DFT results

r2SCAN+rVV10 predicts that SbAsS3 (space group Pnma) has a ΔEf of -0.2 eV atom⁻¹.
r2SCAN meta-GGA gives Zr3Co (space group Cmcm) a ΔEf of -0.1 eV atom⁻¹.
r2SCAN meta-GGA gives CoIr2Te6 (space group C2/m) a ΔEf of -0.2 eV atom⁻¹.
r2SCAN+U gives SrBiFeTiO6 (space group P2_1) a ΔEf of -2.5 eV atom⁻¹.
r2SCAN+U gives Y2Mo4O15 (space group P2_1/c) a ΔEf of -2.5 eV atom⁻¹.
r2SCAN meta-GGA gives Y5HfN4 (space group C2/m) a ΔEf of -1.5 eV atom⁻¹.
r2SCAN meta-GGA gives NiIr3B3 (space group R-3) a ΔEf of -0.2 eV atom⁻¹.
r2SCAN meta-GGA predicts that ScInF6 (space group R-3) has a ΔEf of -3.5 eV atom⁻¹.